DFT results

compound, symmetry, method, result
Fe6O7F5, C2, r²SCAN+U shifted to the HSE06 gap, refractive index at 589 nm (along a) 2.04; refractive index at 589 nm (along b) 3.12; refractive index at 589 nm (along c) 3.47
ScHf₂Zn₉, R3̄m, r2SCAN, mean Bader charge (Sc) 1.51 e; mean Bader charge (Hf) 1.19 e; mean Bader charge (Zn) -0.43 e
AgCu2ZrCl8, P-1, r²SCAN+rVV10, hole mass (at 5° from a) 6.9 m_e; hole mass (at 15° from the normal to the ab plane) 15 m_e; hole mass (at 25° from b) 21 m_e
SrCo₂Si₂, Fddd, r2SCAN, resistivity times mean free path along worst axis 23.8 ×10⁻¹⁶ Ω m²
Gd₂SiO₅ (gadolinium oxyorthosilicate), P2₁/c, r2SCAN, mean Bader basin volume (Gd) 14.3 Å³; mean Bader basin volume (Si) 2.8 Å³; mean Bader basin volume (O) 14.4 Å³
C₇H₁₇Br₂MnNO₄, P2₁, r²SCAN+rVV10, shear modulus 6.4 GPa; Young's modulus 16.8 GPa; Poisson ratio 0.31; density 2.11 g/cm³; hydrostatic bulk modulus 14.6 GPa; universal anisotropy index 0.89
ordered Zr₀.₇₅Ti₀.₂₅N, R3̄m, r2SCAN, daylight through a 10 nm film 66 %; width of hyperbolic range 0.00 eV; mean interband ε2 from 800 to 2500 nm 11
FeCo₂Pt₃, Cmmm, r2SCAN, states at the Fermi level 0.55 per eV per atom
Au₂ZnAl₂, Pmmn, r2SCAN, shear modulus 37.8 GPa; Young's modulus 102 GPa; Poisson ratio 0.35; density 9.91 g/cm³; hydrostatic bulk modulus 117 GPa; universal anisotropy index 1.1
C15H11BrO, P-1, r²SCAN+rVV10, quadrupole coupling size (Br) 547 MHz; highest NQR line (Br) 274 MHz
MgFeAlO4, P4122, HSE06, theoretical band gap 3.39 eV
ThBeSn, P6₃/mmc, r2SCAN, mean Bader charge (Th) 1.51 e; mean Bader charge (Be) 0.90 e; mean Bader charge (Sn) -2.41 e
C₁₈H₁₀Cl₂N₄O₄, P1̄, r²SCAN+rVV10, field gradient Vzz (Cl) 36.0 ×10²¹ V/m²; field gradient's asymmetry (Cl) 0.08; quadrupole coupling size (Cl) 71.0 MHz; highest NQR line (Cl) 35.6 MHz
BaSr2Au6, P6/mmm, r2SCAN, nearest neighbours (Au–Au) 2.72 Å; nearest neighbours (Sr–Au) 3.41 Å; nearest neighbours (Ba–Au) 3.43 Å
Sr₂Au₃Ge, Pmm2, r2SCAN, states at Fermi level with spin-orbit coupling 0.35 per eV per atom
BeZrTe, Cmmm, r²SCAN+rVV10, states at Fermi level with spin-orbit coupling 0.26 per eV per atom
In6Sn8S19, P1, r2SCAN, volume 23.1 Å³/atom
LiVMoO₆, Cm, r2SCAN, electron density of states mass 14 m_e; effective density of conduction states at 300 K 1.4e+21 per cm³; distance to the next conduction band 0.18 eV; hole mass 3.1 m_e; hole density of states mass 5.3 m_e; effective density of valence states at 300 K 3.1e+20 per cm³
La₈AsP₃Se₄, R3̄m, r²SCAN+rVV10, width of hyperbolic range 0.00 eV; mean interband ε2 from 800 to 2500 nm 2.3
CaS₃O₁₀, P2₁/c, r2SCAN, hole mass (at 10° from the normal to the bc plane) 5.9 m_e; hole mass (along b) 10 m_e
Ti₃MnRh₂Al₃, P6̄2m, r2SCAN, states at the Fermi level 0.46 per eV per atom
RhPd2Pt2, R-3m, r2SCAN, field gradient Vzz (Rh) 1.36 ×10²¹ V/m²; field gradient's asymmetry (Rh) 0.00; field gradient Vzz (Pd) -1.32 ×10²¹ V/m²; field gradient's asymmetry (Pd) 0.00; quadrupole coupling size (Pd) 21.0 MHz; highest NQR line (Pd) 6.30 MHz
Rb₂Ag(SCN)₃, P2₁/c, HSE06, theoretical band gap 4.28 eV
LaPtZn₃, Cmcm, r2SCAN, states at the Fermi level 0.33 per eV per atom
RbCO₂N₅, Cc, r2SCAN, mean Bader charge (Rb) 0.91 e; mean Bader charge (C) 1.43 e; mean Bader charge (O) -0.50 e; mean Bader charge (N) -0.27 e
Ag₅(PO₄)F₂, Amm2, r2SCAN, energy of formation -1.19 eV/atom
Cs₃PrY₂Se₆, C2/m, r²SCAN+rVV10, electron mass (along a) 0.45 m_e; electron mass (along b) 0.45 m_e; electron mass (normal to the ab plane) 0.59 m_e
CaMgP₂Se₆, R3, r²SCAN+rVV10, hole mass (in the ab plane) 1.1 m_e; hole mass (along c) 38 m_e
CuGaCrO₄, P4₁22, HSE06, sizes of the largest moments within atomic spheres (Cr) 2.42 μB; sizes of the largest moments within atomic spheres (Cu) 0.77 μB
ZnSnP₂O₇, P1̄, r2SCAN, mean electron mass 2.50 m_e
C₂₀H₂₆Cl₆N₆O₄Pu, P1̄, r²SCAN+rVV10, volume 10.8 Å³/atom
CuSnAs, P3m1, r2SCAN, states at Fermi level with spin-orbit coupling 0.23 per eV per atom